Simulation summary

r2SCAN run on VAlB4 (Immm) finished: reflectance (λ = 450 nm) = 40 %, reflectance (λ = 550 nm) = 40 %, reflectance (λ = 633 nm) = 47 %, reflectance (λ = 650 nm) = 49 %
r2SCAN run on LaAuAl4 (Cmcm) finished: reflectance (λ = 450 nm) = 61 %, reflectance (λ = 550 nm) = 60 %, reflectance (λ = 633 nm) = 62 %, reflectance (λ = 650 nm) = 62 %
r2SCAN run on Al6Ba2PdZn (R-3m, No. 166) finished: reflectance (λ = 450 nm) = 58 %, reflectance (λ = 550 nm) = 59 %, reflectance (λ = 633 nm) = 54 %, reflectance (λ = 650 nm) = 53 %
r2SCAN run on CrGa2Rh (Fm-3m, No. 225) finished: reflectance (λ = 450 nm) = 46 %, reflectance (λ = 550 nm) = 47 %, reflectance (λ = 633 nm) = 48 %, reflectance (λ = 650 nm) = 47 %
r2SCAN run on NSb2Ti6 (P-3m1, No. 164) finished: reflectance (λ = 450 nm) = 46 %, reflectance (λ = 550 nm) = 50 %, reflectance (λ = 633 nm) = 55 %, reflectance (λ = 650 nm) = 56 %
r2SCAN run on AgCa2Ga7 (P4mm, No. 99) finished: reflectance (λ = 450 nm) = 62 %, reflectance (λ = 550 nm) = 59 %, reflectance (λ = 633 nm) = 62 %, reflectance (λ = 650 nm) = 63 %
r2SCAN run on GePt5Sn (P4/mmm, No. 123) finished: reflectance (λ = 450 nm) = 60 %, reflectance (λ = 550 nm) = 59 %, reflectance (λ = 633 nm) = 62 %, reflectance (λ = 650 nm) = 63 %
r2SCAN run on Au5Pd2Zn5 (C2/m, No. 12) finished: reflectance (λ = 450 nm) = 51 %, reflectance (λ = 550 nm) = 60 %, reflectance (λ = 633 nm) = 76 %, reflectance (λ = 650 nm) = 79 %
r2SCAN run on ordered ScRhGa0.5Al1.5 (Cm, No. 8) finished: reflectance (λ = 450 nm) = 46 %, reflectance (λ = 550 nm) = 51 %, reflectance (λ = 633 nm) = 56 %, reflectance (λ = 650 nm) = 57 %
r2SCAN run on CaNiSi (P21/c) finished: reflectance (λ = 450 nm) = 48 %, reflectance (λ = 550 nm) = 53 %, reflectance (λ = 633 nm) = 53 %, reflectance (λ = 650 nm) = 53 %
r2SCAN run on Sc2RhAs2 (P63/mmc) finished: reflectance (λ = 450 nm) = 50 %, reflectance (λ = 550 nm) = 44 %, reflectance (λ = 633 nm) = 43 %, reflectance (λ = 650 nm) = 43 %
r2SCAN run on Pt5Rh2Ti (Pbam, No. 55) finished: reflectance (λ = 450 nm) = 72 %, reflectance (λ = 550 nm) = 71 %, reflectance (λ = 633 nm) = 72 %, reflectance (λ = 650 nm) = 72 %
r2SCAN run on InPdPtZn (F-43m, No. 216) finished: reflectance (λ = 450 nm) = 35 %, reflectance (λ = 550 nm) = 53 %, reflectance (λ = 633 nm) = 72 %, reflectance (λ = 650 nm) = 75 %
r2SCAN run on Cu6Ge2P3Sr2 (I4/mmm, No. 139) finished: reflectance (λ = 450 nm) = 38 %, reflectance (λ = 550 nm) = 38 %, reflectance (λ = 633 nm) = 36 %, reflectance (λ = 650 nm) = 36 %
r2SCAN run on Rh2TaSn (I4/mmm) finished: reflectance (λ = 450 nm) = 51 %, reflectance (λ = 550 nm) = 49 %, reflectance (λ = 633 nm) = 49 %, reflectance (λ = 650 nm) = 48 %
r2SCAN run on WRh3Ir2 (Pmmn) finished: reflectance (λ = 450 nm) = 66 %, reflectance (λ = 550 nm) = 67 %, reflectance (λ = 633 nm) = 67 %, reflectance (λ = 650 nm) = 67 %
r2SCAN run on La2ScAg3 (P4/mmm) finished: reflectance (λ = 450 nm) = 51 %, reflectance (λ = 550 nm) = 47 %, reflectance (λ = 633 nm) = 53 %, reflectance (λ = 650 nm) = 55 %
r2SCAN run on ordered TiZnGa0.5Al0.5 (P-6m2, No. 187) finished: reflectance (λ = 450 nm) = 40 %, reflectance (λ = 550 nm) = 42 %, reflectance (λ = 633 nm) = 46 %, reflectance (λ = 650 nm) = 47 %
r2SCAN run on Mg2Pd5Zn (Pbam, No. 55) finished: reflectance (λ = 450 nm) = 57 %, reflectance (λ = 550 nm) = 60 %, reflectance (λ = 633 nm) = 64 %, reflectance (λ = 650 nm) = 65 %
r2SCAN run on Ni3S4V (P-43m, No. 215) finished: reflectance (λ = 450 nm) = 34 %, reflectance (λ = 550 nm) = 38 %, reflectance (λ = 633 nm) = 34 %, reflectance (λ = 650 nm) = 33 %
r2SCAN run on TaV2Co5 (I4/mmm) finished: reflectance (λ = 450 nm) = 54 %, reflectance (λ = 550 nm) = 54 %, reflectance (λ = 633 nm) = 56 %, reflectance (λ = 650 nm) = 57 %
r²SCAN+rVV10 run on CaSbY (I4/mmm, No. 139) finished: reflectance (λ = 450 nm) = 40 %, reflectance (λ = 550 nm) = 32 %, reflectance (λ = 633 nm) = 28 %, reflectance (λ = 650 nm) = 28 %
r2SCAN run on AlZr5 (P4/mmm, No. 123) finished: reflectance (λ = 450 nm) = 51 %, reflectance (λ = 550 nm) = 55 %, reflectance (λ = 633 nm) = 58 %, reflectance (λ = 650 nm) = 59 %
r2SCAN run on AuGaZr2 (P4/mmm, No. 123) finished: reflectance (λ = 450 nm) = 46 %, reflectance (λ = 550 nm) = 54 %, reflectance (λ = 633 nm) = 55 %, reflectance (λ = 650 nm) = 54 %
r2SCAN run on AuHf3Mo2 (P4/mmm, No. 123) finished: reflectance (λ = 450 nm) = 44 %, reflectance (λ = 550 nm) = 43 %, reflectance (λ = 633 nm) = 53 %, reflectance (λ = 650 nm) = 54 %
r2SCAN run on Al3Ge2Nb3Ni (P-62m, No. 189) finished: reflectance (λ = 450 nm) = 52 %, reflectance (λ = 550 nm) = 49 %, reflectance (λ = 633 nm) = 51 %, reflectance (λ = 650 nm) = 55 %
r2SCAN run on La3Ni4In7 (C2/m) finished: reflectance (λ = 450 nm) = 51 %, reflectance (λ = 550 nm) = 53 %, reflectance (λ = 633 nm) = 58 %, reflectance (λ = 650 nm) = 59 %
r2SCAN run on Cu2SnSr2 (C2/c, No. 15) finished: reflectance (λ = 450 nm) = 48 %, reflectance (λ = 550 nm) = 56 %, reflectance (λ = 633 nm) = 58 %, reflectance (λ = 650 nm) = 58 %
r2SCAN run on La3Si2Zn3 (Cmcm, No. 63) finished: reflectance (λ = 450 nm) = 47 %, reflectance (λ = 550 nm) = 48 %, reflectance (λ = 633 nm) = 50 %, reflectance (λ = 650 nm) = 50 %
r2SCAN run on Rh2CoSn (I4/mmm) finished: reflectance (λ = 450 nm) = 51 %, reflectance (λ = 550 nm) = 47 %, reflectance (λ = 633 nm) = 50 %, reflectance (λ = 650 nm) = 51 %
r2SCAN run on Ga4La2Ni3Ru (P-4m2, No. 115) finished: reflectance (λ = 450 nm) = 46 %, reflectance (λ = 550 nm) = 60 %, reflectance (λ = 633 nm) = 60 %, reflectance (λ = 650 nm) = 60 %
r2SCAN run on ordered LaPt2In0.5Ga1.5 (P-4m2, No. 115) finished: reflectance (λ = 450 nm) = 42 %, reflectance (λ = 550 nm) = 54 %, reflectance (λ = 633 nm) = 55 %, reflectance (λ = 650 nm) = 55 %